Simulation summary

According to ωB97M-V/SMD//B3LYP-D4 with 12 explicit outer waters, [Cu(H₂PO₄)₂(H₂O)]− in water (trigonal planar, singlet, ligand bound by 2 phosphoryl O, protonated at phosphoryl O ×4; ligand, in any protonation state: phosphate) has a net intrinsic atomic orbital charge of the outer-sphere water molecules of -0.05 e.

According to ωB97M-V/SMD//B3LYP-D4 with 12 explicit outer waters, Fe(C₄H₁₄N₃)(OH)(H₂O)₃³⁺ (aq) (octahedral, sextet, ligand bound by 2 amine N, protonated at amine N; ligand, in any protonation state: diethylenetriamine) has a net intrinsic atomic orbital charge of the outer-sphere water molecules of 0.51 e.

At the ωB97M-V/SMD//B3LYP-D4 with 12 explicit outer waters level, aqueous-phase [Bi(NO₃)(OH)(H₂O)₅]+ (pentagonal bipyramidal, singlet, ligand bound by 1 O; ligand, in any protonation state: nitrate) (remark: a species may have a lower form) shows a net intrinsic atomic orbital charge of the outer-sphere water molecules of 0.30 e.

At the ωB97M-V/SMD//B3LYP-D4 with 12 explicit outer waters level, aqueous [La(C6H6O7)(H2O)7]⁺ (capped square antiprismatic, singlet, ligand bound by 2 carboxyl O, protonated at alcohol O and carboxyl O; ligand, in any protonation state: citrate) shows a net intrinsic atomic orbital charge of the outer-sphere water molecules of 0.27 e.